{"compound": "HfO₂ on Si(110) with an interfacial SiO₂ layer", "system": "O atom (bonded to 2 Si at 1.61 to 1.63 Å with an angle of 134°; 0.4 Å into the amorphous HfO2 from the SiO2/HfO2 interface nearest the channel's upper face) in a stack", "method": "HSE06 ΔSCF", "remark": "atoms' shifts narrowly missed their lab check; one small model of the interface; includes this model's interface dipole", "O 1s binding energy shift with respect to the average peak position within the amorphous SiO₂ on the upper surface of the channel [eV]": 0.48}
{"compound": "a-InGaZnO₄ (cooling rate 3 K/ps)", "system": "In atom (with a share of the trapped electrons; neighbours O at 2.17, 2.18, 2.32, 2.37 and 2.44 Å; nearest metal Zn at 2.65 Å; 1.87 Å from the defect) at an O vacancy (charge 0; the missing O was bonded to 2 In, 1 Ga and 1 Zn; nearest metals Zn at 1.5 Å, In at 1.9 Å, Ga at 2.1 Å, In at 3.0 Å and Ga at 3.6 Å)", "method": "HSE06 ΔSCF on r2SCAN geometries", "remark": "not checked against measurements; a learned potential made the glass; includes a lasting rearrangement of the glass", "ΔEB(In 3d) with respect to the pristine-film In average [eV]": -0.91}
{"compound": "CaPb", "space_group": "P4/mmm", "system": "r2SCAN structure", "method": "r2SCAN + spin-orbit coupling + Boltzmann transport with a constant mean free path", "remark": "not checked against measurements; the lattice has imaginary phonons at 295 K in one or more functionals", "transverse orbital magnetoresistance ratio averaged over three axes for field times mean free path of 100 T nm [%]": 0.64, "transverse orbital magnetoresistance ratio averaged over three axes for field times mean free path of 1000 T nm [%]": 21, "longitudinal Lorentz-force magnetoresistance Δρ/ρ0 (three-axis mean, B × mean free path = 100 T nm) [%]": 0.22, "longitudinal Lorentz-force magnetoresistance Δρ/ρ0 (three-axis mean, B × mean free path = 1000 T nm) [%]": 8.7}
{"compound": "tetragonal (P42/nmc) ZrO2 with Al on 9.38% of the cation sites and V on 9.38% of the cation sites", "system": "stress-free, one quasi-random Zr26Al3V3O64 cell", "method": "r2SCAN+rVV10", "remark": "not checked against measurements; the tetragonal cell is distorted, and is tetragonal only on average", "shortest pseudocubic lattice parameter [Å]": 5.020, "intermediate edge length of the pseudocubic cell [Å]": 5.024, "max(apc, bpc, cpc) [Å]": 5.255}